Cs2CeCo2O6 (R-3m) / r²SCAN+U / distance to the next valence band of its spin 0.02 eV
NaAg2ICl8 (P2/m) / r²SCAN+rVV10 / computed band gap 0.55 eV
Pt9In2Al (No. 123) / r2SCAN meta-GGA / bulk modulus 227 GPa
La4TiSn8 (Pmm2) / r2SCAN meta-GGA / field gradient Vzz (Ti) 0.62 ×10²¹ V/m² / field gradient's asymmetry (Ti) 0.97 / quadrupole coupling size (Ti) 3.73 MHz / highest NQR line (Ti) 0.719 MHz
K3Ac2NpS6 (No. 12) / r²SCAN+rVV10 / field gradient Vzz (Ac) 15.7 ×10²¹ V/m² / field gradient's asymmetry (Ac) 0.02
SrAuIn (No. 62) / r2SCAN meta-GGA / elastic constant (C11) 83.7 GPa / elastic constant (C12) 27.3 GPa / elastic constant (C13) 42.5 GPa / elastic constant (C22) 93.6 GPa / elastic constant (C23) 53.4 GPa / elastic constant (C33) 74.7 GPa
Ba2InGeTe5 (No. 36) / r²SCAN+rVV10 / electrons per atom (filled shells, Ba 5p) 6.0 / band centre from the Fermi level (filled shells, Ba 5p) -12.99 eV / electrons per atom (filled shells, In 5s) 1.1 / band centre from the Fermi level (filled shells, In 5s) -5.88 eV / electrons per atom (filled shells, In 5p) 1.8 / electrons per atom (filled shells, Ge 4s) 1.8
MgSi(BO3)2 (No. 148) / r2SCAN meta-GGA / nearest neighbours (B–O) 1.38 Å / nearest neighbours (Si–O) 1.79 Å / nearest neighbours (Mg–O) 2.12 Å
Th2RuPt3Si4 (No. 115) / r2SCAN meta-GGA / states at Fermi level with spin-orbit coupling 0.31 per eV per atom
K2Pd3Se4 (No. 70) / r²SCAN+rVV10 / mean Bader charge (K) 0.82 e / mean Bader charge (Pd) 0.07 e / mean Bader charge (Se) -0.46 e
Zr3Pt4 (No. 148) / r2SCAN meta-GGA / colour CIELAB (L*) 77 / colour CIELAB (a*) 1 / colour CIELAB (b*) 6 / colour CIELAB (C*) 6
MgFe3O(PO4)3 (No. 11) / HSE06 hybrid DFT / sizes of the largest moments within atomic spheres (Fe) 4.06 μB / sizes of the largest moments within atomic spheres (O) 0.12 μB
BaAu2Sb2 (No. 129) / r²SCAN+rVV10 / absorption of a small sphere in water (400 to 700 nm) 17 μm²/μm³ / absorption of a small sphere in water (700 to 1350 nm) 7.7 μm²/μm³
C10H14CuN4O12 (P-1) / r²SCAN+rVV10 / net magnetic moment 0.02 μB per atom
CrIr3 (No. 221) / r2SCAN meta-GGA / states at the Fermi level 0.70 per eV per atom
Ag2PbCuBr6 (No. 1) / r²SCAN+U+rVV10 / magnetisation 0.040 T / spin polarisation at Fermi level -55 %